Calculated properties

bare Cu(111), C atom (in C11H10Co2O5; bonded to O and Co) of the adsorbed product of the step CCTBA → CO* + C11H10Co2O5* (CCTBA dissociates at its Co-C bond), coverage 1.14 per nm²
functional: RPBE ΔSCF on r2SCAN+rVV10 geometries
remark: not checked against measurements; the product may have lower forms
core-level C 1s binding-energy shift (relative to C bonded to O and Co in gaseous CCTBA, a mean over 6 such atoms, after adding the adsorbate-free surface's work function): -1.93 eV

surface-fluorinated (-111)-oriented monoclinic HfO<sub>2</sub> (fluorine areal density 18.3 nm⁻²), C atom (bonded to 3 H and N; 1.7 Å above the adsorbate-free surface's top heavy atom) of intact adsorbed HfCp(NMe2)3, surface coverage 0.76 nm⁻²
functional: PBEsol ΔSCF on r2SCAN+rVV10 geometries
remark: not checked against measurements; the surface is metastable, as it has a lower form; a bond of the surface opens
core-level C 1s binding-energy shift (relative to C bonded to 3 H and N in gaseous HfCp(NMe2)3): 0.63 eV

SiO2 on the polar faces of 4H-SiC, C atom (bonded to 1 P at 1.80 Å and 3 Si at 1.91 to 1.92 Å; bonded to the added P; 1.4 Å into the 4H-SiC from the interface at the Si face (0001) of 4H-SiC) at a Si dangling bond (backed by three C) with P in place of the Si (charge +1; spin moment 1 μB; 0.9 Å into the 4H-SiC from the interface at the Si face (0001) of 4H-SiC) in a stack
functional: HSE06 ΔSCF
remark: atoms' shifts narrowly missed their lab check; one small model of the interface; the mean of any spin-split line
core-level C 1s binding-energy shift (relative to the same atom without the defect): 1.39 eV

amorphous SiO2 with 4.1 F per nm², C atom (bonded to 2 H, N and C) of intact adsorbed (3-aminopropyl)triethoxysilane, coverage 0.69 per nm²
functional: PBEsol ΔSCF on r2SCAN+rVV10 geometries
remark: not checked against measurements; one small patch, and a learned potential made the glass; the surface is metastable, as it has a lower form
core-level C 1s binding-energy shift (relative to C bonded to 2 H, N and C in gaseous APTES): 0.86 eV

Ru(0001)-(2×2) with 0.25 ML of O in hcp sites, C atom (in C8H20N2Si; bonded to 3 H and C; C-C 1.53 Å; one of 5 alike) of reacted SiH2(NHtBu)2 (split into C8H20N2Si (on O and Ru) and 2 × H (on Ru)), surface coverage 0.57 nm⁻²
functional: RPBE ΔSCF on r2SCAN+rVV10 geometries
remark: not checked against measurements; other products may be lower
core-level C 1s binding-energy shift (relative to C bonded to 3 H and C in gaseous SiH2(NHtBu)2, after adding the adsorbate-free surface's work function): -0.50 eV

hydroxylated α-Al2O3(0001), with 15.3 bridging OH per nm², C atom (bonded to 3 H and N; one of 6 alike) of intact adsorbed In(NMe2)3, coverage 0.73 per nm²
functional: PBEsol ΔSCF on r2SCAN+rVV10 geometries
remark: not checked against measurements
core-level C 1s binding-energy shift (relative to C bonded to 3 H and N in gaseous In(NMe2)3): -1.01 eV

bare W(110) slab, C atom (bonded to H, 2 C and Ru, and to W of the surface; one of 2 alike) of intact adsorbed RuCp2, surface coverage 0.88 nm⁻²
functional: PBEsol ΔSCF on r2SCAN+rVV10 geometries
remark: not checked against measurements; partly dissociated, with a bond stretched by over 18%
core-level C 1s binding-energy shift (relative to C bonded to H, 2 C and Ru in gaseous RuCp2, after adding the adsorbate-free surface's work function): -0.82 eV

β-Si3N4(0001) with 6.0 NH2 and 6.0 NH per nm², C atom (in a molecule with no bond to the surface; bonded to H, 2 C and Hf; one of 10 alike) of intact adsorbed HfCp2Cl2, coverage 0.67 per nm²
functional: PBEsol ΔSCF on r2SCAN+rVV10 geometries
remark: not checked against measurements
core-level C 1s binding-energy shift (relative to C bonded to H, 2 C and Hf in gaseous HfCp2Cl2): -1.43 eV

Si(100)-(2×1), with one OH and one H on each dimer, and every OH on the same side of the row, C atom (in C12H31MoN4; bonded to 3 H and N; C-N 1.47 Å; one of 2 alike) of reacted Mo(NtBu)2(NMe2)2 (turned into C12H31MoN4 (with H from the slab, on O)), coverage 0.42 per nm²
functional: r2SCAN ΔSCF on r2SCAN+rVV10 geometries
remark: not checked against measurements; the surface is metastable, as it has a lower form; other products may be lower
core-level C 1s binding-energy shift (relative to C bonded to 3 H and N in gaseous Mo(NtBu)2(NMe2)2): -0.82 eV
initial-state part of the C 1s shift (relative to C bonded to 3 H and N in gaseous Mo(NtBu)2(NMe2)2): 0.54 eV
final-state (screening) part of the C 1s shift (relative to C bonded to 3 H and N in gaseous Mo(NtBu)2(NMe2)2): -1.36 eV

bare Pd(111) slab, C atom (in C6H14NSi; bonded to 3 H and C; one of 4 alike) of reacted SiH3(NiPr2) (split into C6H14NSi (on Pd) and 3 × H (on Pd)), surface coverage 0.95 nm⁻²
functional: PBEsol ΔSCF on r2SCAN+rVV10 geometries
remark: not checked against measurements; other products may be lower; the hole is probably overscreened in this small cell
core-level C 1s binding-energy shift (relative to C bonded to 3 H and C in gaseous SiH3(NiPr2), after adding the adsorbate-free surface's work function): -0.48 eV

bare AlN(10-10), C atom (in C8H24N4Ta; bonded to 3 H and N; C-N 1.46 Å; one of 2 alike) of reacted Ta(NMe2)5 (split into C8H24N4Ta (on Al and N) and C2H6N (on Al)), coverage 0.59 per nm²
functional: PBEsol ΔSCF on r2SCAN+rVV10 geometries
remark: not checked against measurements; other products may be lower
core-level C 1s binding-energy shift (relative to C bonded to 3 H and N in gaseous Ta(NMe2)5): 1.40 eV

hydroxylated monoclinic ZrO<sub>2</sub>(-111) surface (4.5 bridging OH/nm²), C atom (bonded to 2 H, C and S) of intact adsorbed BuSH, surface coverage 0.75 nm⁻²
functional: PBEsol ΔSCF on r2SCAN+rVV10 geometries
remark: not checked against measurements; at best metastable, as a reacted form is lower; a bond of the surface opens
core-level C 1s binding-energy shift (relative to C bonded to 2 H, C and S in gaseous BuSH): -1.22 eV

Ir(111), with a quarter layer of O in fcc hollows (2×2), C atom (bonded to 3 H and N; C-N 1.45 Å; one of 4 alike) of intact adsorbed HfCp(NMe2)3, coverage 0.98 per nm²
functional: r2SCAN ΔSCF on r2SCAN+rVV10 geometries
remark: not checked against measurements; the hole is probably overscreened in this small cell; a charge-transfer final state, so the main line may lie higher
core-level C 1s binding-energy shift (relative to C bonded to 3 H and N in gaseous HfCp(NMe2)3, after adding the adsorbate-free surface's work function): 0.33 eV

bare Al(111) slab, C atom (in C5H5Co; bonded to H, 2 C and Co; one of 5 alike) of the adsorbed product of the step CoCp2 → Co(C5H5)* + C5H5*, surface coverage 0.91 nm⁻²
functional: RPBE ΔSCF on r2SCAN+rVV10 geometries
remark: not checked against measurements; the product may have lower forms
core-level C 1s binding-energy shift (relative to C bonded to 4 H in gaseous CH4, after adding the adsorbate-free surface's work function): -2.19 eV

wurtzite (B4) ZnO with a bare (10-10) surface, C atom (in C2H5; bonded to 3 H and C) of the adsorbed product of the step ZnEt2 → ZnEt* + Et*, surface coverage 0.75 nm⁻²
functional: HSE06 ΔSCF on r2SCAN+rVV10 geometries
remark: not checked against measurements; the product may have lower forms
core-level C 1s binding-energy shift (relative to C bonded to 3 H and C in gaseous ZnEt2): -1.02 eV

(010) β-Ga<sub>2</sub>O<sub>3</sub> hydroxylated to 5.8 bridging and 5.8 terminal OH/nm², C atom (in C11H25HfN3; bonded to H, 2 C and Hf; one of 5 alike) of reacted HfCp(NMe2)3 (turned into C11H25HfN3 (with H2 from the slab, on O)), surface coverage 0.73 nm⁻²
functional: r2SCAN ΔSCF on r2SCAN+rVV10 geometries
remark: not checked against measurements; other products may be lower
core-level C 1s binding-energy shift (relative to C bonded to H, 2 C and Hf in gaseous HfCp(NMe2)3): 0.05 eV
initial-state part of the C 1s shift (relative to C bonded to H, 2 C and Hf in gaseous HfCp(NMe2)3): 0.85 eV
final-state (screening) part of the C 1s shift (relative to C bonded to H, 2 C and Hf in gaseous HfCp(NMe2)3): -0.80 eV

Ge(100)-2×1 surface saturated with H–Ge–Ge–OH dimers, all oriented the same way within a row, C atom (in C6H18N3Ti; bonded to 3 H and N; one of 6 alike) of the adsorbed product of the step O-H* + Ti(NMe2)4 → O-Ti(NMe2)3* + HNMe2, surface coverage 0.78 nm⁻²
functional: HSE06 ΔSCF on r2SCAN+rVV10 geometries
remark: not checked against measurements; the product may have lower forms
core-level C 1s binding-energy shift (relative to C bonded to 3 H and N in gaseous Ti(NMe2)4, a mean over 8 such atoms): -0.94 eV